Simulation summary

Task: estimate the PBE+D3(BJ) result for W$_3$MoSe$_8$ [Imm2].
Answer: orientationally averaged effective hole mass (harmonic average) 0.863 m0

Q: What does SevenNet-0 (machine-learned potential) give for α-LiAlO2 [R-3m] (+1% biaxial strain in the (0001) plane)?
A: The strain energy is 2.138 meV/atom and the average of the two in-plane principal stresses (tension taken as positive) is 4.032 GPa.

Q: What does DFT-PBEsol give for Ba$_2$CaB$_2$O$_6$ [C2/m] (-2% (001) biaxial strain)?
A: The longest O bond length in the first coordination shell is 1.389 Å and the out-of-plane strain normal to (001) is 2.389 %.

Task: estimate the DFT-PBE result for Ni$_2$AlSb [P4mm].
Answer: V/N 15.0 Å³ per atom

Q: What does DFT-PBE give for Ga$_5$PAs$_2$Sb$_2$ [R3m] (remark: without LO-TO splitting)?
A: The highest-frequency Γ mode without LO–TO splitting is 341 1/cm.

Task: estimate the revPBE result for Sn$_3$SiO$_8$ [Immm] (+1.5% (001) biaxial strain).
Answer: theoretical VBM–CBM gap 1.29 eV

Task: estimate the DFT-PBEsol result for HfMoN$_2$ [P$\bar{3}$m1] (remark: without LO-TO splitting).
Answer: highest-frequency Γ mode without LO–TO splitting 579 1/cm

Task: estimate the DFT-r2SCAN result for GeAl [Cmmm] (remark: doubtful: it includes the strain energy of another functional's geometry).
Answer: enthalpy of formation 0.32 eV/atom

Task: estimate the r²SCAN+rVV10 result for YN [P63/mmc] (started as NiAs type).
Answer: arithmetic mean of the Voigt and Reuss shear moduli 95.37 GPa, VRH-averaged elastic modulus E 238.6 GPa, total energy with respect to the NaCl-type structure 362.5 meV/atom, VRH Poisson's ratio 0.251 and isotropic aggregate V$_P$ 7.069 km/s

Task: estimate the SevenNet-l3i5+D3(BJ) (machine-learned potential) result for Sr$_2$ZrSnO$_6$ [P4mm].
Answer: enthalpy of formation -2.80 eV/atom

Task: estimate the DFT-PBE result for Pt$_3$NiGeSi$_3$ [Pm] (-0.8% (001) biaxial strain).
Answer: theoretical VBM–CBM gap 0.00 eV

Q: What does DFT-r2SCAN give for Al$_4$PSbAs$_2$ [I$\bar{4}$] (+2.4% (110) biaxial strain) (remark: doubtful)?
A: The CBM effective mass is 0.30 m0.